First-principles data

## OH-terminated amorphous SiO2 (4.1 OH nm⁻²), reaction Ru(dmbd)(CO)3 → Ru(dmbd)(CO)2* + CO (Ru(dmbd)(CO)3 = tricarbonyl(2,3-dimethylbutadiene)ruthenium) at a full inhibitor layer of butylphosphonic acid (bound by BuPO3H2 + OH* → PC4H10O3* + H2O; 3.4 per nm²), less one molecule per cell,, 1.45 nm² of surface per supercell
r²SCAN+rVV10 results
remark: not checked against measurements; from a constrained structure, not a true saddle; one patch of a glass that a learned potential made; the constraint may raise the top; the slab has a lower form; the true top may be higher
apparent activation energy relative to the separated reactants: 2.11 eV
energy barrier with respect to the adsorbed state: 2.93 eV

## Ru(0001) (clean surface), reaction [C2H5S]* + Ru(EtCp)2 → EtCp* + [C2H5S]Ru(EtCp) (Ru(EtCp)2 = bis(ethylcyclopentadienyl)ruthenium) at a full inhibitor layer of diethyl disulfide (bound by Et2S2 → 2 C2H5S*; 2.5 per nm²), 1.57 nm² of surface per supercell
optB88-vdW//r²SCAN+rVV10 results
remark: not checked against measurements; from a constrained structure, not a true saddle
apparent activation energy relative to the separated reactants: 3.28 eV
energy barrier with respect to the adsorbed state: 4.01 eV

## amorphous Al2O3 with 7.2 OH per nm², reaction O-H* + MoCp2H2 → O-MoH2(C5H5)* + CpH (MoCp2H2 = bis(cyclopentadienyl)dihydridomolybdenum) at a full inhibitor layer of (dimethylamino)trimethylsilane (bound by SiMe3(NMe2) + H* → SiC3H9* + C2H7N; 2.7 per nm²), 1.11 nm² cell
rev-vdW-DF2//r²SCAN+rVV10 results
remark: not checked against measurements; from a constrained structure, not a true saddle; one patch of a glass that a learned potential made; the slab has a lower form
apparent activation energy relative to the separated reactants: 3.94 eV
energy barrier with respect to the adsorbed state: 4.53 eV
increase in TS energy caused by the inhibitor, relative to the uninhibited surface, each at its best site: 3.29 eV

## β-phase Si3N4(0001) covered by 6.0 OH and 6.0 NH per nm², reaction O-H* + MoOF4 → O-MoOF3* + HF, 1.50 nm² of surface per supercell
r²SCAN+rVV10 results
remark: this method missed its lab check on barriers; from a constrained structure, not a true saddle; the slab has a lower form
apparent activation energy relative to the separated reactants: -0.02 eV

## W(110) (clean surface), reaction ZrCp(NMe2)3 → Zr(C5H5)(NMe2)2* + NMe2* (ZrCp(NMe2)3 = (cyclopentadienyl)tris(dimethylamido)zirconium), 1.13 nm² of surface per supercell
optB88-vdW//r²SCAN+rVV10 results
remark: r2SCAN+rVV10 missed its lab check on barriers; crowded by its periodic images
apparent activation energy relative to the separated reactants: -2.55 eV

## pristine TiN(100), reaction [C6H6N]* + HfCl4 → Cl* + [C6H6N]HfCl3 at a full inhibitor layer of aniline (bound by aniline → C6H6N* + ½ H2; 4.5 per nm²), 1.78 nm² of surface per supercell
optB88-vdW//r²SCAN+rVV10 results
remark: not checked against measurements; from a constrained structure, not a true saddle; the constraint may raise the top
apparent activation energy relative to the separated reactants: 1.22 eV
energy barrier with respect to the adsorbed state: 1.65 eV

## OH-terminated amorphous HfO2 (6.7 OH nm⁻²), reaction O-H* + HfCp2Cl2 → O-Hf(C5H5)2Cl* + HCl (HfCp2Cl2 = dichlorobis(cyclopentadienyl)hafnium) at a full inhibitor layer of acetic acid (bound by AcOH + OH* → C2H3O2* + H2O; 6.7 per nm²), less one molecule per cell,, 1.19 nm² of surface per supercell
rev-vdW-DF2//r²SCAN+rVV10 results
remark: not checked against measurements; a lower path may exist; a surface atom is drawn up, over an unknown barrier; an unconfirmed saddle; one patch of a glass that a learned potential made
apparent activation energy relative to the separated reactants: 1.40 eV
energy barrier with respect to the adsorbed state: 2.08 eV
increase in TS energy caused by the inhibitor, relative to the uninhibited surface, each at its best site: 1.74 eV

## Cu2O(100) slab with 5.6 bridge-bonded OH per nm² (native Cu oxide model), reaction O-H* + Hf(OtBu)4 → O-Hf(OtBu)3* + tBuOH (Hf(OtBu)4 = tetrakis(tert-butoxo)hafnium), 1.43 nm² of surface per supercell
r²SCAN+rVV10 results
remark: this method missed its lab check on barriers; crowded by its periodic images
apparent activation energy relative to the separated reactants: -1.09 eV